Computed values

BaIn (Pm-3m), wavelength: 633, thickness: 10
functional: DFT-PBE
chroma C*: 15
share of sunlight that a flat surface absorbs: 36 %
transmittance of daylight through a film 10 nm thick: 41 %
width of the hyperbolic range of photon energy: 0.00 eV
contrast of the reflectance between polarisations at 633 nm: 0 points

Li6Co7Al16 (Fm-3m, no. 225)
functional: DFT-r2SCAN
formation energy: -0.3 eV per atom

BiCl3 (R-3, no. 148)
functional: DFT-HSE06
computed band gap: 4.1 eV

Th3Cd2C (Pmmm, no. 47)
functional: DFT-r2SCAN
root-mean-square Fermi velocity: 3.40 10⁵ m/s

Ca2PoI2 (R-3m, no. 166), temperature: 300, bands: hse06, carriers: holes, doping: 19
functional: r2SCAN's bands fitted to HSE06's (with spin-orbit coupling)
band gap of the bands used, in HSE06 with spin-orbit coupling: 2.29 eV

WFeGe (F-43m, no. 216)
functional: DFT-r2SCAN
shear modulus: 119 GPa
Young's modulus: 305 GPa

Th3N4 (R-3m)
functional: DFT-HSE06
computed least direct gap: 2.86 eV

ScPdAs (P6_3mc, no. 186)
functional: r2SCAN+rVV10
computed band gap: 0.0 eV

Ca2AsI (R-3m, no. 166)
functional: rev-vdW-DF2
net magnetic moment: 0.0 μB per atom

NaBCNH3 (P-3m1, no. 164)
functional: DFT-HSE06
computed least direct gap: 6.97 eV
density: 1.22 g/cm³
energy above competing phases: 299 meV/atom

Hf3Co2Ru (P-3m1)
functional: DFT-r2SCAN
computed band gap: 0.0 eV

HfZrCu (Ima2, no. 46)
functional: anisotropic Eliashberg theory in PBEsol
superconducting temperature by anisotropic Eliashberg theory: 11.8 K

BaAg2As2 (I4/mmm, no. 139), element: Ba
functional: PBEsol, harmonic
lowest optical phonon at Γ (negative if imaginary) by PBEsol: -21 cm⁻¹
highest phonon at Γ without the LO shift by PBEsol: 174 cm⁻¹
lowest phonon among the waves that double the cell (negative if imaginary) by PBEsol: -26 cm⁻¹
most imaginary phonon (negative, or 0 if there is none) by PBEsol: -26 cm⁻¹
top of the phonon spectrum by PBEsol: 174 cm⁻¹

ThTiBr8 (I-4, no. 82)
functional: r2SCAN+rVV10
density: 4.51 g/cm³
energy above competing phases: 143 meV/atom
cohesive energy: 3.83 eV/atom

rock-salt YP
functional: DFT-r2SCAN
net magnetic moment: 0.0 μB per atom

Zn2PCl (I-42d, no. 122)
functional: DFT-r2SCAN
net magnetic moment: 0.0 μB per atom